First-principles data

CuAgS6 [P-1], neutral Ag on the Cu site, 32-atom cell, from the pure elements by optPBE-vdW (remark: doubtful: it includes the strain energy of another functional's geometry) => formation energy E_f 0.52 eV
Al4Ga2InP7 [Imm2], neutral Ga monovacancy (site 1 of 2), 28-atom cell, from the pure elements by HSE06 (remark: doubtful: it includes the strain energy of another functional's geometry) => formation energy E_f 3.74 eV
TiZrSe4 [C2/m], neutral Ti on the Zr site, 36-atom cell, from the pure elements by r²SCAN+D3(BJ) => formation energy E_f 0.81 eV
Mo4W2C5Si [P3m1], neutral W on the Mo site (site 4 of 4), 48-atom cell, from the pure elements by r²SCAN+SOC (remark: doubtful: it includes the strain energy of another functional's geometry) => formation energy E_f 0.01 eV
CaF2 [P-62m], neutral F vacancy (11-fold site), 54-atom cell, Ca-rich by r²SCAN+D3(BJ)-ATM (remark: doubtful: it includes the strain energy of another functional's geometry) => formation energy E_f 0.63 eV
SrLa2Ag2Al7 [C2/m], neutral La-on-Ag antisite, 36-atom cell, from the pure elements by PET-OMat-S (machine-learned potential) => formation energy E_f 1.68 eV
PdMnP [P4/nmm], neutral P monovacancy, 24-atom cell, from the pure elements by MACE-MPA-0 (machine-learned potential) => formation energy E_f 2.64 eV
Ga2HgS2Se2 [P1], neutral Hg monovacancy, 35-atom cell, from the pure elements by r2SCAN => formation energy E_f 2.34 eV
La2Ir3RhGe4 [P-4m2], neutral H interstitial, 30-atom cell, from the pure elements by PBEsol => formation energy E_f 0.23 eV
Zn3Cd4S6Se [R3m], neutral S monovacancy (site 6 of 6), 42-atom cell, from the pure elements by optPBE-vdW (remark: doubtful: it includes the strain energy of another functional's geometry) => formation energy E_f 2.29 eV
Al3Rh4Mg [P4/mmm], neutral interstitial He, 32-atom cell, from the pure elements by r2SCAN => formation energy E_f 5.08 eV
Sn2Hf2S7Se [P3m1], neutral Sn monovacancy (next to 3 S and 3 Se), 36-atom cell, from the pure elements by LDA (remark: doubtful: it includes the strain energy of another functional's geometry) => formation energy E_f 2.95 eV
AlRu6Zr5 [Immm], neutral Ru on the Zr site (site 3 of 3), 24-atom cell, from the pure elements by PBEsol => formation energy E_f 2.81 eV
Zn6Co6Mg [Immm], neutral Co on the Zn site (site 2 of 3), 26-atom cell, from the pure elements by r2SCAN => formation energy E_f 0.87 eV
Y8NSe3S3 [R-3m], neutral interstitial Y, 30-atom cell, from the pure elements by r2SCAN => formation energy E_f 3.12 eV
Ga4Zn3PtSr2 [P-4m2], neutral Zn monovacancy (4-fold site), 30-atom cell, from the pure elements by BEEF-vdW (remark: doubtful: it includes the strain energy of another functional's geometry) => formation energy E_f 0.42 eV
Ga2Sr3As4 [C2/c], neutral As monovacancy (site 2 of 2), 36-atom cell, from the pure elements by r2SCAN => formation energy E_f 2.66 eV
Pb6MgS7 [P-1], neutral S monovacancy (site 2 of 4), 28-atom cell, from the pure elements by r²SCAN+SOC (remark: doubtful: it includes the strain energy of another functional's geometry) => formation energy E_f 2.12 eV
PbSi5Ge6 [P3m1], neutral Ge vacancy (site 2 of 6), 36-atom cell, from the pure elements by r²SCAN+rVV10 (remark: doubtful: it includes the strain energy of another functional's geometry) => formation energy E_f -0.26 eV
AlAu5Mg4 [P4/mmm], neutral interstitial B, 40-atom cell, from the pure elements by BEEF-vdW (remark: doubtful: it includes the strain energy of another functional's geometry) => formation energy E_f 2.61 eV
Nb5TaAs2P4 [P1], neutral As on the Nb site (site 3 of 5), 48-atom cell, from the pure elements by MS0 (remark: doubtful: it includes the strain energy of another functional's geometry) => formation energy E_f 4.01 eV
ZnHg3CdS5 [Cm], neutral S monovacancy (site 3 of 5), 30-atom cell, from the pure elements by r²SCAN+rVV10 => formation energy E_f 1.40 eV
Ga2PdRu [Fm-3m], neutral Ga on the Pd site, 32-atom cell, from the pure elements by MS0 (remark: doubtful: it includes the strain energy of another functional's geometry) => formation energy E_f 2.61 eV
famatinite-type Ga3InN4, neutral N monovacancy, 32-atom cell, from the pure elements by PBEsol => formation energy E_f 2.78 eV
Mo2Se3Te [R3m], neutral Mo on the Te site, 24-atom cell, from the pure elements by HSE06 (remark: doubtful: it includes the strain energy of another functional's geometry) => formation energy E_f 4.07 eV
Sn2TiZr2Se10 [C2/m], neutral Se monovacancy (next to 1 Ti and 2 Zr), 30-atom cell, from the pure elements by r²SCAN+D3(BJ) => formation energy E_f 2.86 eV
Co8Ge [I4/mmm], neutral interstitial C, 27-atom cell, Ge-rich by r2SCAN => formation energy E_f 1.31 eV
PdPt3Ge2 [Pmc21], neutral Pd-on-Ge antisite (next to 4 Pd and 5 Pt), 24-atom cell, from the pure elements by r²SCAN+SOC (remark: doubtful: it includes the strain energy of another functional's geometry) => formation energy E_f 1.96 eV
Nb8Ti2Ge3Si3 [P1], neutral interstitial H, 32-atom cell, from the pure elements by PET-OMat-S (machine-learned potential) => formation energy E_f -0.24 eV
Ti3HfC2 [P6_3/mmc], neutral interstitial C, 48-atom cell, from the pure elements by PBEsol (remark: doubtful: the cells may differ in a second way, such as a distortion that only some of them made, so their differences needn't come from the stated change) => formation energy E_f -1.96 eV
Ta2Se, neutral Ta vacancy (14-fold site) in a sheet, 54-atom cell, Se-rich by r2SCAN (remark: doubtful) => formation energy E_f 2.31 eV
ZrSc2S3 [P6_3/mmc], neutral interstitial S, 36-atom cell, from the pure elements by PET-OMat-S (machine-learned potential) => formation energy E_f 1.47 eV